formula	method	remark	reaction energy for separately adsorbed reactants and products [eV]
surface step RuCl* + H* → Ru* + HCl* on the Ru(0001) surface	RPBE//rev-vdW-DF2	this method puts whole depositions too far uphill	2.00